Calculated properties

According to PET-OMat-S (machine-learned potential), SrCa2LaRh (P4/mmm) (remark: without LO-TO splitting) has a highest phonon wavenumber at q = 0 (without LO–TO splitting) of 193 cm-1.